Compound; Symmetry; Theory; Remark; Theoretical band gap [eV]; experiment
trigonal Pb₃Ga₃SbSi₂O₁₄; P321; DFT-HSE06; -; 4.20; -
Mg4Ta6O19; I23; DFT-HSE06; -; 4.53; -
orthorhombic Li₄TiO₄; Cmcm; TASK; -; 5.73; -
trigonal Mg₂HgF₆; P3̄1m; DFT-HSE06; -; 5.01; -
orthorhombic CsPrHgSe₃; Cmcm; HSEsol; 4f levels left out; 2.19; -
CrVO4-type TiPO₄; -; DFT-r2SCAN; -; 1.04; -
CoSb2-type RhP₂; -; DFT-r2SCAN; -; 0.45; optical gap = 1.0 eV (powder, 298 K, approximate, diffuse reflectance)
ZnTe; F-43m; DFT-HSE06; -; 2.24; band gap = 2.26 eV (298 K)
In2Ga4O9; C2/m; DFT-HSE06; -; 3.62; -
Hf2O(PO4)2; Cmce; DFT-HSE06; -; 6.73; -
monoclinic Rb₂ThMo₃O₁₂; C2/c; an optimally tuned hybrid with spin-orbit coupling; -; 6.13; -
Mn3Pd5; Cmmm; DFT-r2SCAN; -; 0.00; -
orthorhombic NaGd₂Te₃; Immm; DFT-HSE06; -; 0.00; -
orthorhombic LiInGe₂O₆; Pbca; DFT-HSE06; -; 4.55; -
orthorhombic GeF₂; P2₁2₁2₁; DFT-r2SCAN; -; 4.51; -
LiCrGeO4; P4122; DFT-HSE06; -; 5.21; -
NiAs-type IrSn; -; r²SCAN+rVV10; -; 0.00; -
monoclinic Ag₂Ga₂Se₃S; C2; DFT-HSE06; -; 1.59; -
orthorhombic BaPd₂Ga; Pmmn; r²SCAN+rVV10; -; 0.00; -
Rb2O2; Immm; DD-r²SCANH with spin-orbit coupling; -; 5.60; -
trigonal AgSbTeO₆; P3̄1c; DFT-HSE06; -; 1.92; -
ZrFe6Ge6; P6/mmm; DFT-r2SCAN; -; 0.00; -
AgCdAlTe3; I-42d; DFT-HSE06; -; 1.79; -
orthorhombic CaHg₂Se₃; Imm2; r²SCAN+rVV10; -; 0.76; -